DFT results

At the vdW-DF-C09 level, the (11-20) surface of nickeline (NiAs) in P63/mmc (7.2 Å film) shows a γ_surf of 1.43 J/m2.